Calculated properties

According to r2SCAN meta-GGA, the (0001) hexagonal Ba3MnN3 surface (P63/m, No. 176) (13.6 Å thick layer) (remark: doubtful) has a magnetization M of 0.17 μB/atom.
At the MACE-MPA-0+D3(BJ) (machine-learned potential) level, monoclinic Ca2MgHg3O6 (C2/m, No. 12) shows an E_form of -1.86 eV per atom.
At the r2SCAN meta-GGA level, the (100) tetragonal WRu3 surface (I4/mmm, No. 139) (5.7 Å thick layer) (remark: doubtful) shows a density of states within about 0.2 eV of the Fermi energy of 1.142 states/eV per atom.
At the r2SCAN meta-GGA level, the (110) surface of SrCa3Ge2 (Pmc21) (12.8 Å film) shows an E_vac − E_VBM of 2.47 eV.
According to HSE06+D3(BJ), neutral Cu in an interstitial position (Cu_i) in rhombohedral MgPt3O8 (R-3m, No. 166) (48 atoms per supercell, pure elements as reference) (remark: doubtful: it includes the strain energy of another functional's geometry) has an energy of formation of -3.27 eV.
At the PET-OMat-S (machine-learned potential) level, rhombohedral Cd4PdPtCu6 (R-3m, No. 166) shows an E_form of -0.12 eV per atom.
At the DFT (PBEsol) level, the (001) tetragonal AuInTe2 surface (I-42m, No. 121) (20.7 Å thick layer) shows a surface energy per unit area of 0.09 J/m2.
At the PET-OMat-S (machine-learned potential) level, a C substitutional on P (CP) (site 1 of 2) in monoclinic La4SbP2Se (P2/m, No. 10) (1-in-8 replacement) shows a substitution energy of 3.88 eV.
According to r2SCAN meta-GGA, the (100) surface of YTiNbIr2 (I-4m2) (6.5 Å film) has a surface energy per unit area of 2.04 J/m2.
According to MACE-MPA-0 (machine-learned potential), monoclinic ordered Zr0.4Ti0.6O (C2/m, No. 12) has a G_Hill of 72.19 GPa, a polycrystalline Young's modulus (Hill) of 189.2 GPa, a frequency of the highest optical mode at Γ in the computed cell of 484.5 cm^-1, a TiO–ZrO mixing energy (C2/m endmembers as reference) of 13.11 meV atom⁻¹, a polycrystalline Poisson's ratio ν (Hill average) of 0.311 and a polycrystalline P-wave velocity of 6.895 km/s.
At the r2SCAN meta-GGA level, the (110) surface of ScHfN2 (P4/mmm) (9.0 Å film) shows an average nearest-neighbor distance ⟨dNN⟩ of 2.178 Å, an extent of the slab's atomic coordinates along the surface normal of 6.762 Å and a minimum distance between any two atoms of 2.067 Å.
According to HSE06 hybrid DFT, In substituting for Sn (next to 1 Ge and 3 Sn) in SnGe2 (Cm) (1 in 12) (remark: doubtful: the average over energy may be far from the value at the Fermi level itself, and can even change the other way) has a density of states within about 0.4 eV of the Fermi energy of 0.069 states/eV per atom.
According to HISS, an Ir substitutional on Pt (IrPt) in tetragonal SrPt2GaAl (I-4m2, No. 119) (1-in-10 replacement) has a density of states within about 0.4 eV of the Fermi energy of 0.365 states/eV per atom.
According to DFT-LDA, Mg2Rh6C (Fm-3m) has a density of states within about 0.4 eV of the Fermi energy of 0.771 states/eV per atom.
At the r2SCAN meta-GGA level, Ge substituting for In (site 2 of 4) in In4AlP2As3 (P1) (1 in 12) shows a unit-cell parameter a of 4.187 Å, a lattice parameter b of 5.918 Å, a lattice parameter c of 11.10 Å, a mean distance between the dopant and its 4 nearest neighbours of 2.480 Å and a change in average atomic volume of -0.416 %.
According to HSE06 hybrid DFT, the (11-20) trigonal TaNbC surface (P3m1, No. 156) (6.2 Å thick layer) has a work function of 3.31 eV.